formula & space group & case & theory & result & experiment \\
\hline
LuOAt & Pmmn, no. 59 & - & r²SCAN+D4 & density ρ 8.27 g/cm^3; energy relative to the most stable decomposition products 60 meV/atom & - \\
KNi₂CoO₆ & Cmcm, no. 63 & - & r²SCAN+U & density ρ 4.03 g/cm^3; energy relative to the most stable decomposition products -39 meV/atom & - \\
K₂Au₂S₃ & Cmcm, no. 63 & - & r²SCAN+rVV10 & density ρ 5.14 g/cm^3; cohesive energy 3.39 eV/atom & - \\
RbTlO(CO₃) & Pm, no. 6 & - & r2SCAN & density ρ 5.70 g/cm^3; cohesive energy 4.49 eV/atom & - \\
HgAs2O6 & P63/mcm & - & r²SCAN+rVV10 & density ρ 7.24 g/cm^3; cohesive energy 3.86 eV/atom & - \\
LiGe₂N₃ & Cmc2₁, no. 36 & - & r2SCAN & density ρ 4.86 g/cm^3; cohesive energy 4.40 eV/atom & - \\
MoFeP₂ & P6₃/mmc, no. 194 & ISPIN = 1 & r2SCAN & density ρ 6.80 g/cm^3; cohesive energy 4.74 eV/atom; D(E_F) 0.59 per eV per atom & - \\
TbCuS2 & P21/c & - & r2SCAN & density ρ 6.38 g/cm^3; energy relative to the most stable decomposition products -20 meV/atom & - \\
SbAsSe₃ & R3m, no. 160 & - & r2SCAN & density ρ 5.52 g/cm^3; energy relative to the most stable decomposition products 58 meV/atom; cohesive energy 2.76 eV/atom & - \\
Li₅(O₂)F₃ & P1̄, no. 2 & - & r2SCAN & density ρ 2.48 g/cm^3; cohesive energy 4.03 eV/atom & - \\
LaRu2Ga2H & P4/mmm & - & r2SCAN & density ρ 8.47 g/cm^3; energy relative to the most stable decomposition products 29 meV/atom; D(E_F) 0.57 per eV per atom & - \\
YCuSb₂ & P4/nmm, no. 129 & - & r²SCAN+rVV10 & density ρ 7.30 g/cm^3; energy relative to the most stable decomposition products -6 meV/atom; cohesive energy 4.23 eV/atom; D(E_F) 0.30 per eV per atom & - \\
Cu2BeZn & Fm-3m & - & r2SCAN & density ρ 7.51 g/cm^3; energy relative to the most stable decomposition products 69 meV/atom; cohesive energy 3.31 eV/atom; D(E_F) 0.24 per eV per atom & - \\
KAuC₃ & P3̄m1, no. 164 & - & r²SCAN+rVV10 & density ρ 5.44 g/cm^3; energy relative to the most stable decomposition products 55 meV/atom; cohesive energy 5.65 eV/atom; D(E_F) 0.25 per eV per atom & - \\
Cs₂NaScH₆ & Fm3̄m, no. 225 & - & r²SCAN+rVV10 & density ρ 3.17 g/cm^3; energy relative to the most stable decomposition products 25 meV/atom; cohesive energy 2.50 eV/atom & - \\
LiCaSb & Pnma & - & r²SCAN+rVV10 & density ρ 3.85 g/cm^3; energy relative to the most stable decomposition products -89 meV/atom; cohesive energy 3.32 eV/atom & - \\
MgHfGe₂Te₆ & R3, no. 146 & - & r²SCAN+rVV10 & density ρ 5.95 g/cm^3; energy relative to the most stable decomposition products 20 meV/atom; cohesive energy 3.68 eV/atom & - \\
Sc3B2NS & R3m & - & r2SCAN & density ρ 3.86 g/cm^3; energy relative to the most stable decomposition products 60 meV/atom; cohesive energy 6.16 eV/atom; D(E_F) 0.26 per eV per atom & - \\
TlGeH & P3̄m1, no. 164 & - & r²SCAN+rVV10 & density ρ 6.77 g/cm^3; energy relative to the most stable decomposition products 224 meV/atom; cohesive energy 2.69 eV/atom; D(E_F) 0.31 per eV per atom & - \\
CsAc₂CuTeSe₃ & Cmcm, no. 63 & - & r2SCAN & density ρ 6.07 g/cm^3; energy relative to the most stable decomposition products 27 meV/atom; cohesive energy 4.44 eV/atom & - \\
NiSbTe & P3m1, no. 156 & - & r2SCAN & density ρ 7.43 g/cm^3; energy relative to the most stable decomposition products 47 meV/atom; cohesive energy 3.34 eV/atom; D(E_F) 0.36 per eV per atom & - \\
LuUC₂ & R3̄m, no. 166 & - & PBEsol & density ρ 12.35 g/cm^3; D(E_F) 0.67 per eV per atom & - \\
SrYbRh₄ & F4̄3m, no. 216 & - & r2SCAN & density ρ 10.27 g/cm^3; cohesive energy 4.69 eV/atom; D(E_F) 1.873 per eV per atom & - \\
NaCuS & P6̄m2, no. 187 & - & r²SCAN+rVV10 & density ρ 3.72 g/cm^3; energy relative to the most stable decomposition products 32 meV/atom; cohesive energy 3.55 eV/atom & - \\
K₂Li(BF₄)₃ & P3̄c1, no. 165 & - & r²SCAN+rVV10 & density ρ 2.40 g/cm^3; energy relative to the most stable decomposition products 33 meV/atom; cohesive energy 5.06 eV/atom & - \\
LiAlS₂ & R3̄m, no. 166 & - & r2SCAN & density ρ 2.56 g/cm^3; energy relative to the most stable decomposition products 71 meV/atom; cohesive energy 4.17 eV/atom & - \\
CsBi₂Br₇ & P1̄, no. 2 & - & r²SCAN+rVV10 & density ρ 5.15 g/cm^3; energy relative to the most stable decomposition products 0 meV/atom; cohesive energy 2.72 eV/atom & - \\
Cs₃V₅O₁₄ & P31m, no. 157 & - & r2SCAN & density ρ 3.81 g/cm^3; energy relative to the most stable decomposition products -9 meV/atom; cohesive energy 5.52 eV/atom & - \\
BiB₃S₆ & P6̄c2, no. 188 & - & r²SCAN+rVV10 & density ρ 2.99 g/cm^3; energy relative to the most stable decomposition products 36 meV/atom; cohesive energy 4.43 eV/atom & - \\
BaSr2SiO5 & I4/mcm & - & r2SCAN & density ρ 5.22 g/cm^3; energy relative to the most stable decomposition products 5 meV/atom; cohesive energy 5.94 eV/atom & - \\
Ga & Fm3̄m, no. 225 & - & r2SCAN & density ρ 6.45 g/cm^3; D(E_F) 0.38 per eV per atom & Ga (complex, Cmce): density = 5.91 g/cm³ (298 K) \\
AsOBr & P2₁, no. 4 & - & r²SCAN+D4 & density ρ 3.52 g/cm^3; energy relative to the most stable decomposition products 39 meV/atom & - \\